Computed values

Crystal	Symmetry	Functional	Intensity reflection coefficient at 450 nm [%]	Intensity reflection coefficient at 550 nm [%]	Intensity reflection coefficient at 633 nm [%]	Intensity reflection coefficient at 650 nm [%]
TaSe5	Cmcm	r2SCAN+rVV10	31	36	43	44
InMg3Rh	C2/m, #12	DFT (r2SCAN)	58	55	54	54
Ba4In3Pt2	C2/m, #12	DFT (r2SCAN)	41	49	54	54
SrRhPtSi2	I-4m2	DFT (r2SCAN)	38	41	53	56
Sr2NiSn2	C2/m	DFT (r2SCAN)	39	43	49	49
Ag2Ga5Zn2	P-1, #2	DFT (r2SCAN)	77	76	75	75
HfNi6Al	P4/mmm	DFT (r2SCAN)	57	63	67	66
AmFrS2	R-3m, #166	r2SCAN+rVV10	18	21	21	20
Nb14SbSn	Cmmm, #65	DFT (r2SCAN)	53	58	62	63
AgCu5S4	Pmmn, #59	DFT (r2SCAN)	25	15	13	15
MgPtY	Pnma, #62	DFT (r2SCAN)	51	60	61	61
Co2AsTe	P-6m2	DFT (r2SCAN)	44	58	59	59
Ag6Ba2Ga3	P-62m, #189	DFT (r2SCAN)	61	67	65	64
Al5FeZr	P4/mmm, #123	DFT (r2SCAN)	47	49	48	48
AgBa2Zn3	Fmmm, #69	DFT (r2SCAN)	61	68	70	70
Ba2Si3SnZn4	P4mm, #99	DFT (r2SCAN)	56	51	50	50
B2 RuZr	-	DFT (r2SCAN)	48	50	54	54
AlCr2Mn	P4mm, #99	DFT (r2SCAN)	48	47	49	49
Y4PtPS2	P2/m	DFT (r2SCAN)	30	26	19	20
Ba2CuIr3Sb4	P-4m2, #115	DFT (r2SCAN)	34	42	47	49
CuGe2PdY	I-4m2, #119	DFT (r2SCAN)	43	46	50	50
Bi2Si2Ti5	Cmce, #64	DFT (r2SCAN)	43	46	47	48
Sr2AuGa2	C2/m	DFT (r2SCAN)	52	63	59	58
Mg4NaPd5	P4/mmm, #123	DFT (r2SCAN)	58	64	67	68
Al3Ge4Nd2	Cmce, #64	DFT (r2SCAN)	61	62	62	62
Pd2ScSi2	I4/mmm, #139	DFT (r2SCAN)	40	54	56	58
LaPtAg	Cmcm	DFT (r2SCAN)	42	47	46	45
NbPd15Zn4	P4/mmm	DFT (r2SCAN)	56	63	63	63
GeMg4Rh	C2/c, #15	DFT (r2SCAN)	54	58	59	59
Al4RhZn	I41/amd, #141	DFT (r2SCAN)	45	46	69	73
Ag12La	I4/mmm, #139	DFT (r2SCAN)	71	77	78	79
FeHf3Ru4	P4/mmm, #123	DFT (r2SCAN)	50	54	55	55